Calculated properties

r2SCAN gives YInS3 (No. 148) a S-site Vzz of -6.60 ×10²¹ V/m², a S-site field-gradient asymmetry parameter of 0.71, an absolute value of the nuclear quadrupole coupling constant of sulfur of 11.1 MHz and a highest nuclear quadrupole resonance frequency of sulfur of 5.98 MHz.
r2SCAN gives Ba2La3NpN6 (No. 12) a Ba-site Vzz of 11.2 ×10²¹ V/m², a Ba-site field-gradient asymmetry parameter of 0.49, an absolute value of the nuclear quadrupole coupling constant of barium of 63.9 MHz and a highest nuclear quadrupole resonance frequency of barium of 33.2 MHz.
r2SCAN gives Ti4GaAl5 (P4/m) a Ti-site Vzz of -3.05 ×10²¹ V/m², a Ti-site field-gradient asymmetry parameter of 0.69, an absolute value of the nuclear quadrupole coupling constant of titanium of 18.2 MHz, a highest nuclear quadrupole resonance frequency of titanium of 3.70 MHz, a Ga-site Vzz of -6.63 ×10²¹ V/m² and a Ga-site field-gradient asymmetry parameter of 0.00.
r2SCAN gives Th6Mn23-type Lu6Fe23 (No. 225) a Lu-site Vzz of 15.9 ×10²¹ V/m², a Lu-site field-gradient asymmetry parameter of 0.00, an absolute value of the nuclear quadrupole coupling constant of lutetium of 1340 MHz and a highest nuclear quadrupole resonance frequency of lutetium of 287 MHz.
r2SCAN predicts that Y2Ru2Ir3B4 (No. 69) has a B-site Vzz of 0.96 ×10²¹ V/m², a B-site field-gradient asymmetry parameter of 0.64, an absolute value of the nuclear quadrupole coupling constant of boron of 0.940 MHz and a highest nuclear quadrupole resonance frequency of boron of 0.501 MHz.
r2SCAN gives ZrTi3As2P2 (P3m1) a Zr-site Vzz of -2.11 ×10²¹ V/m², a Zr-site field-gradient asymmetry parameter of 0.00, an absolute value of the nuclear quadrupole coupling constant of zirconium of 8.99 MHz and a highest nuclear quadrupole resonance frequency of zirconium of 2.70 MHz.
r2SCAN gives Cu4P (No. 121) a Cu-site Vzz of -3.10 ×10²¹ V/m², a Cu-site field-gradient asymmetry parameter of 0.21, an absolute value of the nuclear quadrupole coupling constant of copper of 16.5 MHz, a highest nuclear quadrupole resonance frequency of copper of 8.30 MHz, a P-site Vzz of 2.18 ×10²¹ V/m² and a P-site field-gradient asymmetry parameter of 0.00.
r2SCAN gives BaAgSi (P213) a Ba-site Vzz of -2.11 ×10²¹ V/m², a Ba-site field-gradient asymmetry parameter of 0.00, an absolute value of the nuclear quadrupole coupling constant of barium of 12.0 MHz, a highest nuclear quadrupole resonance frequency of barium of 6.02 MHz, an Ag-site Vzz of 15.2 ×10²¹ V/m² and an Ag-site field-gradient asymmetry parameter of 0.00.